Simulation summary

Crystal & Space group & Case & Method & Remark & Result & observed \\
\hline
NiB & Cmcm & (010) surface, ending in Ni over B & r2SCAN meta-GGA & - & E_vac − E_F 5.07 eV & - \\
monoclinic HfO2 & - & (Ca_Hf–C_O) defect complex & r2SCAN meta-GGA & - & relative energy of the most stable configuration found at 3.84 Å separation (q = -4, closest pair set to zero) -0.93 eV; relative energy of the most stable configuration found at 4.02 Å separation (q = -4, closest pair set to zero) -0.84 eV; relative energy of the most stable configuration found at 4.24 Å separation (q = -4, closest pair set to zero) -0.85 eV; relative energy of the most stable configuration found at 4.36 Å separation (q = -4, closest pair set to zero) -0.93 eV; relative energy of the most stable configuration found at 4.45 Å separation (q = -4, closest pair set to zero) -0.84 eV; relative energy of the most stable configuration found at 4.49 Å separation (q = -4, closest pair set to zero) -0.63 eV & - \\
rhombohedral perovskite AlLaO3 & - & - & r2SCAN meta-GGA & - & calculated band gap 4.38 eV & band gap = 5.6 eV (perovskite) \\
zinc aluminum oxide ZnAl10O16 & R3m & Mg_Al, site at 0 0 0.62, multiplicity 3, Wyckoff letter a & r2SCAN with HSE06 band edges & further charges may be stable & zero-phonon transition energy for electron capture by the q = 0 defect 5.11 eV; reorganization energy for electron capture by the q = 0 defect 1.33 eV; mean energy of the phonons coupled to electron capture by a center of charge 0 77 meV; lower limit of the Huang-Rhys parameter for electron capture at q = 0 17.4; classical nonradiative multiphonon (NMP) barrier for electron capture in charge state 0 2.68 eV; PL peak position for radiative electron capture by the 0 charge state 3.78 eV & - \\